DFT results

* hafnium tantalum aluminum carbide (HfTaAlC) in P-3m1, trigonal: PET-MAD-S 1.6 (machine-learned potential) (remark: without LO-TO splitting) top zone-centre optical mode 624 1/cm